Simulation summary

At the B3LYP level, trigonal Ag2RhO2F [P-3m1, no. 164] shows a calculated minimum direct energy gap of 1.532 eV. According to MACE-MPA-0 (machine-learned potential), SrPtO3 [Imma] (remark: doubtful: the cell is unstable against strain in DFT) has a B0 of 137 GPa. At the HSE06+D3 level, monoclinic ZnAsS3 [C2/m, no. 12] shows a calculated bandgap energy of 2.8 eV. According to HSE06, hexagonal Zr-Au-In compound ZrAuIn [P63/mmc, no. 194] (remark: doubtful: it includes the strain energy of another functional's geometry) has a ΔEf of -0.5 eV atom⁻¹.